DFT results

compound & system & method & γ_surf [J/m2] \\
\hline
luzonite-type Ga₃AlAs₄ & (100) surface & DFT-r2SCAN & 0.96 \\